Computed values

r²SCAN gives ScW2Re2C4 (P3m1, #156) a tensile strain at maximum stress of 13 % and an ideal tensile strength along the c axis of 57.3 GPa.
r²SCAN predicts that PaOs3B (P-6m2) has a tensile strain at maximum stress of 12 % and an ideal strength in ⟨100⟩ tension of 16.5 GPa.